First-principles data

* bare W(110), reaction [C4H10O3P]H* + MoF6 → [C4H10O3P]MoF5* + HF at a full inhibitor layer of butylphosphonic acid (bound by BuPO3H2 → PC4H10O3* + ½ H2; 5.4 per nm²), 1.48 nm² cell: r²SCAN+rVV10 (remark: an unconfirmed saddle; its electronic state is in doubt) r‡(H–F) for the reacting atoms 1.17 Å, r‡(Mo–O) for the reacting atoms 2.88 Å, r‡(O–H) for the reacting atoms 1.16 Å, r‡(Mo–F) for the reacting atoms 3.46 Å